First-principles data

beta-NaFeO2-type LiInS2(1 0 0) slab, 6.9 Å film | optB88-vdW | EA: 4.4 eV
PbSnS2(0 1 0) slab (C2/m), 12.3 Å film | HISS+SOC (remark: doubtful: the cells may differ in a second way, such as a distortion that only some of them made, so their differences needn't come from the stated change) | EA: 3.7 eV
Sn4PtS9Se (Cm), two-dimensional structure, 1 layer | HISS (remark: doubtful) | EA: 4.7 eV
IrAsTe (Pca21), (010) surface, 12.3 Å film | r2SCAN meta-GGA | EA: 4.4 eV
LaScO3(0 0 1) slab (P21/m), 12.8 Å film | HSE06 hybrid DFT | EA: 1.4 eV
AgHg2AlSe4(1 0 0) slab (I-42m), 12.0 Å film | rMS-RPBEl | EA: 4.7 eV
LaCrF6(0 0 1) slab (Fm-3m), 12.6 Å film | DFT (PBEsol) | EA: 4.2 eV
ordered AlP0.8Sb0.2(1 0 0) slab (I-4), 8.8 Å film | DFT (PBEsol) | EA: 4.5 eV